Calculated properties

Within r2SCAN meta-GGA, interstitial La in a-SiOₓ with stoichiometry parameter x = 1.5 (q = 0, average of the lowest-energy sites of the cells) (remark: this method missed its lab check; the glass is a bond-switching model) is found to have a d_min(La–X), X = any neighbouring atom of 2.12 Å.
a-SiO₂ (1 OH : 6 Si) with a single La interstitial (q = +1, average of the lowest-energy sites of the cells) was studied in r2SCAN meta-GGA (remark: this method missed its lab check; the glass is a bond-switching model), where its d_min(La–X), X = any neighbouring atom equals 2.15 Å.
Within r2SCAN meta-GGA, one La atom dissolved in the fluorosilicate dielectric (SiOF) with 7% F (q = 0, average of the lowest-energy sites of the cells) (remark: this method missed its lab check; the glass is a bond-switching model) is found to have a d_min(La–X), X = any neighbouring atom of 2.14 Å.
Within r2SCAN meta-GGA, interstitial La in amorphous Si₃N₄ (q = +1, average of the lowest-energy sites of the cells) (remark: this method missed its lab check; a learned potential made the glass; the guest binds to a flaw of the glass in some cells) is found to have a d_min(La–X), X = any neighbouring atom of 2.42 Å.
Within r2SCAN meta-GGA, interstitial La in amorphous InGaZnO₄ (q = +3, average of the lowest-energy sites of the cells) (remark: this method missed its lab check; a learned potential made the glass) is found to have a d_min(La–X), X = any neighbouring atom of 2.30 Å.
Within r2SCAN meta-GGA, an La atom dissolved interstitially in amorphous SiBCN with 8% H content (q = +1, average of the lowest-energy sites of the cells) (remark: this method missed its lab check; the glass is a bond-switching model; the guest binds to a flaw of the glass in some cells) is found to have a d_min(La–X), X = any neighbouring atom of 2.41 Å.
Within r2SCAN meta-GGA, an interstitial La atom in sp²-bonded a-BN (q = +3, average of the lowest-energy sites of the cells) (remark: this method missed its lab check; the glass is a bond-switching model) is found to have a d_min(La–X), X = any neighbouring atom of 2.42 Å.
Interstitial La at the Lomer edge dislocation in Si (Fd-3m) (Burgers vector 1/2⟨110⟩, line along ⟨110⟩, glide plane (001), core structure: 5/7 ring, one defect per 15.4 Å of line) was studied in r2SCAN meta-GGA (remark: the crystal between the cell's cores is strongly sheared), where its shortest interatomic distance from La in the bulk crystal (charge state +1) equals 2.91 Å and its Löwdin charge of La in the bulk, charge state +1 equals 0.60 e.
Within r2SCAN meta-GGA, interstitial La in amorphous Al₂SiO₅ (q = 0, average of the lowest-energy sites of the cells) (remark: this method missed its lab check; a learned potential made the glass; charge or spin leaves the guest in some cells) is found to have a d_min(La–X), X = any neighbouring atom of 2.38 Å.